Cl/GaAs(110) with 3.0 Cl atoms nm⁻² adsorbed on the originally clean surface, 1.35 nm² supercell | r2SCAN+rVV10 (remark: a rebuilt layer, which a real surface needn't reach; from a provisional projection) | mean pre-modification ICOHP of the unbroken back bonds to As for a lifted surface Ga atom that binds 2 added Cl -5.55 eV | average ICOHP of the intact Ga–As back bonds after modification for a lifted surface Ga atom bonded to 2 added Cl -4.92 eV